Calculated properties

r2SCAN run on Ba3V2O18P4 [P-1] finished: B/G = 1.71, compressional wave velocity = 5.09 km/s, transverse wave speed cT = 2.92 km/s, average acoustic velocity = 3.24 km/s, Debye temperature θD = 399 K, κL,min = 1.0 W/m-K
r2SCAN run on EuTl3 [P63/mmc] finished: plasma energy = 4.20 eV, rms band velocity at the Fermi level = 5.44 ×10⁵ m/s, ρ0 × λ = 16.6 ×10⁻¹⁶ Ω m², lowest plasma frequency ωp = 3.99 eV, largest principal value of ωp = 4.58 eV, resistivity × MFP along the best axis = 13.2 ×10⁻¹⁶ Ω m²
r2SCAN run on CoVAs [Pnma] finished: electron band mass = 3.00 mₑ
r2SCAN run on RhCuAg2F6 [P21/c] finished: mean Bader effective charge QB of Ag = 0.81 e, mean Bader effective charge QB of Cu = 1.08 e, mean Bader effective charge QB of Rh = 1.49 e, mean Bader effective charge QB of F = -0.70 e
r2SCAN run on Zr5Si2As [I4/mcm] finished: mean Bader effective charge QB of Zr = 1.07 e, mean Bader effective charge QB of Si = -1.75 e, mean Bader effective charge QB of As = -1.86 e
r2SCAN run on Fe4Mn2Ge2C [Fmmm] finished: bulk modulus B = 139 GPa
r²SCAN+rVV10 run on Li2SnSe3·7H2O [P-1] finished: mean atomic volume = 11.9 Å^3/atom
r²SCAN+rVV10 shifted to the HSE06 gap run on Cs3Cd2Br5Cl2 [I4/mmm] finished: refractive index extrapolated to infinite wavelength = 1.82, high-frequency dielectric constant ε∞ = 3.30, refractive index at a wavelength of 589 nm = 1.87, optical anisotropy Δn in the long-wavelength limit = 0.011, optical anisotropy Δn (589 nm) = 0.015, constringence = 20
r2SCAN run on Zn2Pd8Si [Immm] finished: mean Bader effective charge QB of Pd = -0.28 e, mean Bader effective charge QB of Zn = 0.53 e, mean Bader effective charge QB of Si = 1.15 e
r2SCAN run on YSeF [P21/m] finished: mean Bader effective charge QB of Y = 2.16 e, mean Bader effective charge QB of Se = -1.33 e, mean Bader effective charge QB of F = -0.83 e
r²SCAN+U run on V4O3F9 [P1] finished: effective mass of electrons in the [1−10] direction = 1.8 mₑ
r²SCAN+rVV10 run on SrGa2Bi [P21/m] finished: electronic density of states N(EF) with SO coupling = 0.41 per eV per atom
r2SCAN run on Ba4GaTaO8 [Cmmm] finished: bulk modulus B = 107 GPa
r²SCAN+rVV10 run on NiBa2As2 [C2/m] finished: As 4p electron count per atom (filled states) = 4.4, mean energy of the filled arsenic 4p states measured from the Fermi level = -2.25 eV
r2SCAN run on Bi4V2O11 [P1] finished: shear modulus of elasticity = 15.9 GPa, Young modulus = 40.1 GPa, Poisson's ratio = 0.26, mass per unit volume = 6.20 g/cm3, K = 26.3 GPa, universal anisotropy index A^U = 1.2
r²SCAN shifted to the HSE06 gap run on Mg3BeAl8O16 [P63mc] finished: refractive index extrapolated to infinite wavelength = 1.67, high-frequency dielectric constant ε∞ = 2.79, refractive index at a wavelength of 589 nm = 1.68, optical anisotropy Δn in the long-wavelength limit = 0.003, optical anisotropy Δn (589 nm) = 0.003, constringence = 83 [measured: refractive index 1.72 (taaffeite, at 589 nm, mean index), size of the birefringence 0.004 (taaffeite, single crystal, at 589 nm)]
r²SCAN with spin–orbit coupling run on FeCrAs [F-43m] finished: spin contribution to the magnetization = 0.26 T
r2SCAN run on SnRuSc [I4/mmm] finished: optical absorption per unit volume of a small spherical particle in water between 400 and 700 nm = 12 μm²/μm³, optical absorption per unit volume of a small spherical particle in water between 700 and 1350 nm = 4.0 μm²/μm³
HSE06 run on Na2KBN2 [I4/mmm] finished: calculated E_gap = 3.09 eV
r²SCAN+rVV10 run on AlBiS3 [Ama2] finished: hole DOS mass mdh = 2.4 mₑ, effective DOS Nv (T = 300 K) = 9.1e+19 per cm³, VB1–VB2 splitting = 0.25 eV
r2SCAN run on InAu6Ba2Ge [C2/m] finished: plasma energy = 3.72 eV, rms band velocity at the Fermi level = 6.31 ×10⁵ m/s, ρ0 × λ = 23.6 ×10⁻¹⁶ Ω m², lowest plasma frequency ωp = 2.77 eV, largest principal value of ωp = 4.64 eV, resistivity × MFP along the best axis = 16.1 ×10⁻¹⁶ Ω m²
r²SCAN+rVV10 run on SnCu2Tl3Br9 [P-3m1] finished: mean Bader effective charge QB of Tl = 0.76 e, mean Bader effective charge QB of Cu = 0.71 e, mean Bader effective charge QB of Sn = 1.50 e, mean Bader effective charge QB of Br = -0.58 e
r2SCAN run on GaCo8 [I4/mmm] finished: interband ε2 at 3 eV = 13, interband ε2 at 5 eV = 4.8
r²SCAN+rVV10 run on La2CaP2 [P4/mbm] finished: ε1 at 633 nm = 7.0, ε″(633 nm) = 8.6